Crystal, Space group, System, Theory, Remark, Result
"Si0.5Ge0.5(100)-(2×1), with one H on each dimer atom", -, "etch step (*Ge)(*Si)(*SiH)Ge(OH) + H2O(g) + H2O(g) → (*Si)(*SiH)Ge(OH)2 + *GeH + H2O(g) (H2O breaking the Ge-Ge back bond, with a second H2O as the proton's relay), at the Ge that starts bonded to O at 1.81, Si at 2.40, Si at 2.47 and Ge at 2.45 Å, whose 2.45 Å bond breaks, 1.22 nm² cell", r²SCAN+rVV10, one random arrangement of the alloy, "Ge-O distance at the transition state (a bond that the reaction forms) 1.85 Å; O-H distance at the transition state (a bond that the reaction forms) 1.03 Å; Ge-H distance at the transition state (a bond that the reaction forms) 1.77 Å; O-H bond length at the saddle point, shorter of two broken bonds 1.28 angstrom; O···H distance in the TS, longer of the two bonds that break 1.46 angstrom; TS bond distance of the Ge–Ge bond cleaved in the reaction 3.33 angstrom"
silicon carbide, "F-43m, no. 216", "substitutional In on the Si site at the Si-core 90° Shockley partial, Burgers vector 1/6⟨112⟩, line along ⟨110⟩, glide plane (111), core structure: glide set, with the double-period reconstruction, one defect per 12.3 Å of line", HSE06 on r²SCAN geometries, the same calculation in r2SCAN missed its lab check in Si, "segregation energy to the dislocation with E_F at VBM + 0.64 eV, sign chosen so that positive means attraction 2.26 eV; segregation energy to the dislocation with E_F at VBM + 2.23 eV, sign chosen so that positive means attraction 1.21 eV"
m-hafnium oxide, -, "(Nb(Hf) + Sr(Hf)) complex, charge -1, atom: Nb with 7 O at 1.87 to 2.29 Å, part of the defect", PBEsol ΔSCF on r²SCAN geometries, "such values missed their lab check, which had only other elements", Nb 3d core-level binding energy shift relative to substitutional Nb on the Hf site in charge state +1 -0.63 eV
"thermal ALD of Ni2Al3 on Al-terminated Ni2Al3(10-11) from NiCp2, then AlH3(N(CH3)3)", -, "doses: 10 Pa for 2 s then 100 Pa for 10 s, with 5 s purges", a mean-field microkinetic model on r²SCAN+rVV10//rev-vdW-DF2 (worse than guessing on published processes), "this model missed its lab check; the model has no sink for the precursor's carbon, so any that stays limits growth; some by-products' volatility is assumed; the cycles deposit an excess of the co-reactant's metal; the co-reactant alone keeps depositing its own metal", net Al atom uptake per ALD cycle at 100 °C 34 atoms/nm²; net Ni atom uptake per ALD cycle at 100 °C 0.00 atoms/nm²; net Al atom uptake per ALD cycle at 300 °C 2e+06 atoms/nm²; net Ni atom uptake per ALD cycle at 300 °C 0.014 atoms/nm²
"polar orthorhombic (Pca2_1) Hf0.5Zr0.5O2, Sr on 3.12% of cation sites, compensating O vacancies on 1.56% of O sites, uncompensated O vacancies on 1.56% of O sites", -, "stress-free, Zr16Hf15SrO62 SQS supercell, one configuration", HSE06, not checked against measurements, "average clamped static dielectric constant 24.5; average high-frequency dielectric constant ε_∞ 4.66; static k value along the long a-axis at fixed strain 22.3; κ along b (static, fixed strain) 25.1; clamped static relative permittivity along the polar axis c 26.0"
amorphous indium zinc oxide with an atomic In:Zn ratio of 5:1, -, "O atom (bonded to 3 In and 1 Zn; 2.56 Å from the defect) at an O vacancy holding two H (charge 0; as two H on metals; the missing O was bonded to 3 In; nearest metals In at 2.0 Å, In at 2.1 Å, In at 2.2 Å, In at 3.3 Å and Zn at 3.3 Å)", LAK on r²SCAN geometries, such values missed their lab check; a learned potential made the glass, ¹⁷O QCC (C_Q) -1.91 MHz
amorphous gallium zinc oxide with an atomic Ga:Zn ratio of 1:1, -, "O atom (bonded to 2 Ga and 1 Zn at 1.81 to 1.98 Å), non-defective cell, melt-quench realization 7", r²SCAN with semicore states, such values missed their lab check; a learned potential made the glass, ¹⁷O QCC (C_Q) -4.55 MHz
amorphous In-Ga-Zn oxide (In:Ga:Zn = 5:1:3), -, "O atom (bonded to 1 In and 3 Zn; 2.06 Å from the defect) at interstitial H (charge +1; as a hydroxyl; nearest metals Zn at 2.4 Å, Zn at 2.5 Å, Zn at 2.5 Å, In at 2.6 Å and In at 2.7 Å)", HSE06 on r²SCAN geometries, such values missed their lab check; a learned potential made the glass; the structure isn't a minimum in HSE06; includes a lasting rearrangement of the glass, ¹⁷O QCC (C_Q) 2.75 MHz
Re, P63/mmc, "C migration by the interstitial mechanism, in the fastest direction, within the (001) plane, under 1 bar each of CH4 and H2, as if the solution stayed dilute and no compound formed", PBEsol + harmonic transition-state theory on rescaled r²SCAN geometries and vibrations, the same calculation in r2SCAN missed its lab check on diffusivities, log₁₀ of the permeability Φ (atoms m⁻¹ s⁻¹) at 100 °C -21.9; log₁₀ of the permeability Φ (atoms m⁻¹ s⁻¹) at 400 °C 0.4
rutile titanium dioxide, -, "Os(Ti), total magnetic moment 1 μB for q = -1 and 0 μB for q = -2", HSE06, the spin is unsure; depends on the cell's size; the host also self-traps holes; such energies were too low in their lab check, vertical emission energy for radiative capture of a hole by the defect in charge state -2 2.54 eV
CH3OH adsorbed on Al/Cu-terminated θ-CuAl2(101), -, -, RPBE//rev-vdW-DF2, the same calculation in rev-vdW-DF2 missed its lab check, "binding energy to the surface (negative if bound) -0.25 eV; formation energy referenced to gas-phase CH4, H2O and H2 1.04 eV"
amorphous InGaZnO4 with 6.9 OH per nm², -, "band of the skeletal bend at Si bonded to four O (mixed with the skeletal bend at O bonded to C and Si; the lower in wavenumber of 2 such; 5 modes per cell) at the reacting site after the step O-H* + Si(OEt)4 → O-Si(OEt)3* + EtOH, 1.2 nm² cell", r²SCAN+rVV10, "one small patch, and a learned potential made the glass; the product may have lower forms; less sure, as it couples to atoms that were held", assigned motion's contribution to the vibrational band 33 %